Calculated properties

AlIn3Ga2Te6 (Cm) was studied in DFT (r2SCAN), where its mean distance from In to its 6 nearest neighbours equals 3.083 Å and its mean distance from Al to its 6 nearest neighbours equals 2.900 Å. Within hybrid DFT (HSE06), InLaSe3 (P21/m) is found to have a mean distance from In to its 6 nearest neighbours of 2.996 Å.